Calculated properties

| formula | method | remark | highest zone-center phonon frequency [cm-1] |
|---|---|---|---|
| rock-salt scandium monosulfide | PET-OMat-S (machine-learned potential) | without LO-TO splitting | 304 |